First-principles data

perovskite-phase SrTiO3 with Zr occupying 1 of the Ti sites in 4 formula units, film orientation: (110), biaxial strain: +2%, SG: P1 / r2SCAN+rVV10 (remark: not checked against measurements; for one orientation of the dopants) / share of O in the valence band edge: 0.98 / share of Ti in the conduction band edge: 0.90 / share of O in the conduction band edge: 0.08
α-Si3N4 (P31c), B interstitial (B(i)), using elemental reference phases for the atomic chemical potentials / HSE06 (remark: a lower state may be missing; not checked against measurements) / formation energy with Fermi level at valence band top (charge +3): -1.45 eV / formation energy with Fermi level at valence band top (charge +2): 0.16 eV / formation energy with Fermi level at valence band top (charge -1): 9.46 eV / formation energy with Fermi level at valence band top (charge -3): 17.56 eV
amorphous multicomponent oxide with In, Ga and Zn cations in a mole ratio of 2:2:1, Ga atom (bonded to 4 O at 1.84 to 1.87 Å), non-defective cell, melt-quench realization 4 / HSE06 on r2SCAN geometries (remark: such values missed their lab check; a learned potential made the glass) / quadrupole coupling C_Q of ⁷¹Ga: -10.1 MHz
the gas-phase dissociative ionization e⁻ + Zr(CF3)(OMe)3 → Zr(CF3)(OMe)2 + OCH3⁺ (rearranged) + 2 e⁻ / B2GP-PLYP-D3(BJ)//ωB97X-D3(BJ) (remark: not checked against measurements) / thermochemical threshold energy at 0 K: 12.22 eV
amorphous Ga2O3, O atom (neighbours Ga at 1.82 Å (which has 4 O), Ga at 1.82 Å (4 O); H at 1.94 Å; 1.94 Å from the defect) with the most spin in its sphere at interstitial H (charge 0; as H on metal; nearest metals Ga at 1.8 Å, Ga at 2.5 Å, Ga at 2.5 Å, Ga at 2.8 Å and Ga at 3.0 Å) / LAK on r2SCAN geometries (remark: a learned potential made the glass; this form is never the stable one in HSE06) / net s spin on the atom (in its PAW sphere): 0.010 electrons / net p spin on the atom (in its PAW sphere): 0.322 electrons
decomposition of surface-bound CH3CH2NHCH3 to surface-bound CH3CHNHCH3 and hydrogen adatom on Ru(10-15) / r2SCAN+rVV10//rev-vdW-DF2 (remark: the same calculation in rev-vdW-DF2 missed its lab check) / activation barrier from the adsorbed reactant: 0.51 eV / energy of the transition state relative to the gas-phase reactant: -1.56 eV
an adlayer of CN on Si/Ti-terminated Ti5Si3(0001), 1.44 nm² cell / RPBE//rev-vdW-DF2 (remark: not checked against measurements; its magnetic state may differ from rev-vdW-DF2's; the program warned about an electronic state) / mean formation energy per adsorbate (2.8 per nm², against CH4(g), NH3(g) and H2(g)): 1.60 eV / mean formation energy per adsorbate (3.5 per nm², against CH4(g), NH3(g) and H2(g)): 1.87 eV / mean formation energy per adsorbate (4.2 per nm², against CH4(g), NH3(g) and H2(g)): 2.05 eV
Sn(NMe2)4 adsorbed on α-cristobalite SiO2(101) with 4.9 Si-CH3 per nm², coverage 0.61 per nm², reacted: split into SnC7H21N3 (with CH3 from the surface, unbound) and C2H6N (on Si), 1 Sn-N bond opened / RPBE-D3//r2SCAN+rVV10 (remark: not checked against measurements; other products may be lower) / reactive adsorption energy from the gas (negative if exothermic): -1.51 eV
the reaction Ni(Me-amd)* + H* → Ni* + HMe-amd* on Al/Ni-terminated NiAl(110), HMe-amd: N,N'-dimethylacetamidine, Me-amd: N,N'-dimethylacetamidinate / harmonic transition-state theory on r2SCAN+rVV10//rev-vdW-DF2 (remark: the same calculation in rev-vdW-DF2 missed its lab check on barriers; the saddle is only one stage's, and another may be higher; DFT didn't follow the whole path) / log10 of the forward rate constant in s⁻¹ (200 °C, per site at unit coverages): 0.0 / log10 of the forward rate constant in s⁻¹ (300 °C, per site at unit coverages): 2.3 / log10 of the forward rate constant in s⁻¹ (400 °C, per site at unit coverages): 4.0 / log10 of the backward rate constant in s⁻¹ (300 °C, per site at unit coverages): 10.6
the reaction CH3CH2CH2* → CH3CHCH2* + H* on Mo/N-terminated β-Mo2N(001) / RPBE//rev-vdW-DF2 (remark: not checked against measurements) / reaction energy (each species adsorbed separately): 0.21 eV
monoclinic HfO2 (P21/c), interstitial N next to interstitial N, charge 0, C1 symmetry / PBEsol at r2SCAN's lattice / bond length N-N (at the defect): 1.150 Å
anatase TiO2 with 1 Ba for Ti and 1 O vacancy in 16 formula units, lowest arrangement found, stress-free, space group P1 / r2SCAN+rVV10 (remark: not checked against measurements; the anatase cell is partly reconstructed) / shortest lattice constant: 3.775 Å / middle lattice constant: 3.815 Å / longest lattice constant: 9.677 Å / volume per formula unit: 34.82 Å³ / largest displacement from an ideal site: 1.31 Å
polar orthorhombic (space group No. 29) ZrO2 co-substituted with La (6.25% of cation sites) and Ce (3.12% of cation sites) plus compensating O-site vacancies (1.56% of O sites), zero pressure, single Zr29La2CeO63 SQS realization, uniform (no nucleation or domain walls) switching through the tetragonal phase / r2SCAN+rVV10 / volume per cation site (at the transition state): 34.92 Å³ / calculated band gap (at the transition state): 2.48 eV
2H-MoSe2 (P63/mmc) with a substitutional Re_Mo density of 5.0×10²⁰ cm⁻³ (3.12% of the Mo sublattice), bulk layered host at its undoped r2SCAN+rVV10 lattice constants, regularly spaced neutral dopants, without spin-orbit effects / TASK on r2SCAN+rVV10 geometries (remark: not checked against measurements; its carriers are neither clearly free nor bound) / calculated mean energy of the majority-spin impurity band in the gap (above the valence band edge): 1.19 eV / calculated bottom of the majority-spin impurity band in the gap (above the valence band edge): 1.08 eV / calculated top of the majority-spin impurity band in the gap (above the valence band edge): 1.35 eV / filling of the majority-spin impurity band in the gap: 65 % / share on Re of the majority-spin impurity band in the gap: 23 % / share on Re's neighbors of the majority-spin impurity band in the gap: 7 %
charge-compensated Mg-doped tetragonal ZrO2 (P42/nmc) with Mg on 3.12% of cation sites and vacancies on 1.56% of O sites, on a (111) polar-phase template at +2% epitaxial strain, in its own energetically favored orientation, one Zr31MgO63 quasirandom configuration / r2SCAN (remark: the same calculation in r2SCAN+rVV10 missed its lab check; the tetragonal cell is distorted, and is tetragonal only on average) / energy relative to the polar Pca21 film: 6.5 meV per formula unit
aqueous protolytic equilibrium [VO(OH)(H2O)4]²⁺ ⇄ [VO2(H2O)4]⁺ + H⁺ / r2SCAN-D4/SMD//B3LYP-D4 with no outer waters and a literature proton hydration energy (remark: the same calculation in ωB97M-V/SMD missed its lab check; the method's mean absolute error on like measurements is 4.0 log units) / pKa at 25 °C: -10.2
dissociative electron attachment to gas-phase MoO2I2 yielding I⁻ and MoO2I / CCSD(T)//ωB97X-D3(BJ) (remark: not checked against measurements; some of this molecule's thresholds have a large triples correction) / thermochemical threshold energy at 0 K: -0.07 eV
an isolated pair of neutral Mn and Pb atoms, lowest electronic state found, relative to the separate atoms / scalar-relativistic LDA (remark: not checked against measurements; lacks spin-orbit coupling, which matters here) / interaction energy (1 Å apart): 186.8 eV / interaction energy (1.1 Å apart): 122.5 eV / interaction energy (1.2 Å apart): 80.36 eV / interaction energy (1.3 Å apart): 52.62 eV / interaction energy (1.4 Å apart): 33.90 eV / interaction energy (1.5 Å apart): 21.73 eV
loss of CO from RhF(CO)3 to give RhF(CO)2 in the gas phase / ωB97M-V//ωB97X-D3(BJ) (remark: not checked against measurements) / bond dissociation energy at 0 K: 1.19 eV
amorphous multicomponent oxide with In, Ga and Zn cations in a mole ratio of 3:1:1, In atom (neighbours O at 2.07, 2.14, 2.15, 2.29 and 2.38 Å; H at 1.89 Å; nearest metal Zn at 2.93 Å; 1.89 Å from the defect) at interstitial H (charge -1; as H on metal; nearest metals In at 1.9 Å, In at 2.0 Å, In at 2.7 Å, Zn at 2.9 Å and In at 3.2 Å) / HSE06 on r2SCAN geometries (remark: such values missed their lab check, which had only other elements; a learned potential made the glass; usually not the lowest form at this charge; includes a lasting rearrangement of the glass) / quadrupole coupling C_Q of ¹¹⁵In: -172 MHz / field-gradient asymmetry η: 0.82
R3m InGaZnO4 with 11.1% of the In atoms replaced by W (1.4×10²¹ cm⁻³), Ga and Zn on separate crystal planes, periodically arranged neutral dopants, cell fixed to the undoped r2SCAN one, site point group m, spin-orbit interaction omitted / TASK on r2SCAN geometries (remark: the same calculation in HSE06 missed its lab check; dopant states pin the Fermi level, so the carrier count is an estimate) / optical effective mass along c (undoped host with as many electrons in rigid bands): 0.335 m_e / optical effective mass perpendicular to c (undoped host with as many electrons in rigid bands): 0.333 m_e
gas-phase reaction SbBr2 → SbBr + Br / a collision-limit estimate on ωB97M(2)//PBE0-D3(BJ) (remark: not checked against measurements) / log10 of an upper bound on the high-pressure rate constant in s⁻¹ (200 °C): -13.4 / log10 of an upper bound on the high-pressure rate constant in s⁻¹ (300 °C): -8.3 / log10 of an upper bound on the high-pressure rate constant in s⁻¹ (400 °C): -4.8
TiSi2 (Fddd), C54 structure, axes b < a < c, in uniaxial strain normal to (001), lateral lattice held / PBEsol (remark: past the first instability in r2SCAN) / true tensile stress (at 30% tensile strain): 30.5 GPa
decomposition of surface-bound SiF2 to surface-bound SiF and fluorine adatom on Mo(321) / harmonic transition-state theory on rev-vdW-DF2 (remark: this method missed its lab check on barriers) / log10 of the forward rate constant in s⁻¹ (200 °C): 11.2 / log10 of the forward rate constant in s⁻¹ (300 °C): 11.5 / log10 of the forward rate constant in s⁻¹ (400 °C): 11.7 / log10 of the backward rate constant in s⁻¹ (300 °C, per site at unit coverages): 3.6 / log10 of the reaction probability per collision from the gas (300 °C): 0.0